[DFT-PBEsol] Hf2FeIr2CuGa2 [P-4m2], Zr substituting for Hf, 25% Zr: average distance from the dopant site to its 8 nearest neighbors = 2.691 angstrom, relative change in mean atomic volume = 0.410 %
[DFT (r2SCAN)] Mg₂Cd₃Se₂Te₃ [#44], neutral Te-site vacancy (V_Te) (next to 2 Cd and 2 Mg), 30-atom cell, from the pure elements: defect formation energy = 3.1 eV
[DFT (r2SCAN)] NaSrRhF₆ [#149], neutral F-site vacancy (V_F), 27-atom cell: total spin moment per cell = 1 Bohr magnetons, largest atomic spin magnetic moment = 0.666 Bohr magnetons
[DFT-PBEsol] HfZrN₂O [#107], (100)-oriented surface, 4.0 Å film: electron affinity (EA) = 2.0 eV
[DFT-PBEsol] Mg₆AuZn [#139]: mean density of states in a window of roughly ±0.2 eV centred on E_F = 0.348 states/eV per atom, G_H = 16.31 GPa, aggregate Young's modulus Y (VRH) = 43.94 GPa, elastic stiffness coefficient c11 = 90.22 GPa, elastic stiffness coefficient c12 = 14.25 GPa, elastic stiffness coefficient c13 = 46.52 GPa
[hybrid DFT (HSE06)] VNiSi [Pnma], (100) surface, 5.9 Å film: electron work function = 4.1 eV
[HISS] L12 VCo₃, vanadium-site Pb (Pb_V), 1 in 8: mean density of states in a window of roughly ±0.4 eV centred on E_F = 0.244 states/eV per atom
[hybrid DFT (HSE06)] Y₂PdGa₇ [#115], Ga-site Cd (Cd_Ga) (site 2 of 5), 1 in 28: substitution energy E_sub = 0.1 eV
[DFT (r2SCAN)] Be₂Ge₂PSb₃ [#5]: average distance from Sb to its 4 nearest neighbors = 2.548 angstrom
[optB88-vdW] ZrFe₄P₂ [#136], neutral Fe-on-Zr antisite defect (Fe_Zr), 28-atom cell, from the pure elements (remark: doubtful: it includes the strain energy of another functional's geometry): defect formation energy = 3.7 eV
[DFT (LDA)] Co2Ga2Sn [P-3m1], (0001) surface, 14.6 Å film: electron work function = 4.9 eV
[r2SCAN+D3(BJ)] Ta₂Ge [#140], (101)-oriented surface, 10.0 Å film: computed band-gap energy = 0.0 eV; vs measured: bulk Ta2Ge (phase not stated): band gap 0 eV (a metal, no gap)